Calculated properties

Q: What does hybrid DFT (HSE06) give for Rh2AgSc3Ge3 in Amm2?
A: The near-Fermi-level density of states (DOS, window half-width ≈ 0.4 eV) is 0.362 states/eV per atom.

Task: estimate the optB88-vdW result for NiPt2Fe in P4/mmm.
Answer: near-Fermi-level density of states (DOS, window half-width ≈ 0.4 eV) 1.020 states/eV per atom, spin polarization P close to the Fermi level -51.53 % and largest local magnetic moment (spin contribution) 3.091 Bohr magnetons

Task: estimate the hybrid DFT (HSE06) result for Ti substituting for Al in NiAs-type AlP in P63/mmc (1 in 18) (remark: doubtful: it includes the strain energy of another functional's geometry).
Answer: energy of substitution -1.41 eV

Q: What does SevenNet-l3i5+D3(BJ) (machine-learned potential) give for a 2D sheet of ordered BiSbS0.5Te2.5 in Cm (thickness 1 layer)?
A: The E_form is -0.15 eV atom⁻¹.

Task: estimate the hybrid DFT (HSE06) result for PdCu4O8 in F-43m.
Answer: near-Fermi-level density of states (DOS, window half-width ≈ 0.4 eV) 0.227 states/eV per atom, spin polarization P close to the Fermi level -79.97 % and largest local magnetic moment (spin contribution) 1.298 Bohr magnetons

Q: What does SG4 give for the neutral nitrogen interstitial in ZnPtHfMg in F-43m (32-atom cell, chemical potentials of the pure elements) (remark: doubtful: it includes the strain energy of another functional's geometry)?
A: The defect formation enthalpy ΔHf is -0.66 eV.

Q: What does rSCAN give for a neutral beryllium vacancy (site 1 of 2) in hexagonal Laves phase WBe2 (36 atoms/cell)?
A: The near-Fermi-level density of states (DOS, window half-width ≈ 0.4 eV) is 0.263 states/eV per atom.

Task: estimate the revTPSS result for CrSb3S8 in R-3m.
Answer: near-Fermi-level density of states (DOS, window half-width ≈ 0.4 eV) 0.293 states/eV per atom, spin polarization P close to the Fermi level -7.76 % and largest local magnetic moment (spin contribution) 2.434 Bohr magnetons

Q: What does hybrid DFT (HSE06) give for Al4Ga3LaO12 in Cm?
A: The calculated bandgap is 4.43 eV.

Task: estimate the DFT (r2SCAN) result for a bismuth dopant on a tantalum site in CoTa2 in I4/mcm (1 out of 16).
Answer: a-axis length 6.115 Å, unit-cell edge length c 4.988 Å, mean dopant–neighbour distance over the 15 closest atoms 3.041 Å and ΔV/V (per-atom volumes) 1.622 %

Task: estimate the HSE06+D3(BJ) result for SnTi2TaSe8 in P3m1.
Answer: E_form -0.94 eV atom⁻¹

Task: estimate the DFT (r2SCAN) result for a gold dopant on a silver site (site 1 of 3) in CuAg6 in I4/mmm (1 out of 30).
Answer: near-Fermi-level density of states (DOS, window half-width ≈ 0.4 eV) 0.262 states/eV per atom